Computed values

crystal, symmetry, method, density ρ [g/cm^3], energy relative to competing phases [meV per atom], cohesive energy [eV atom⁻¹], density of states at the Fermi level [per eV per atom]
CaCoRuAs2, I-4m2, r²SCAN, 6.57, 52, 4.40, 0.41